DFT-HSE06 predicts that a substitutional iodine impurity at the tellurium site (I_Te) in CsAg5Te3 in P4_2/mnm (crystallographic site 4f, (x, y, z) = (0.4, 0.4, 0)) has a (+/0) level relative to the valence band maximum of 0.51 eV and a (+/0) level's depth below the conduction band minimum of 0.01 eV.

r²SCAN+rVV10 predicts that HfPSe in P4/nmm has an energy per unit area required to peel a layer from the bulk of 26.5 meV/Å², an exfoliation energy per atom of 56 meV per atom, a N(E_F) of the monolayer of 0.23 per eV per atom, a Φ_monolayer of 4.31 eV and a layer thickness between outermost atomic planes of 6.35 Å.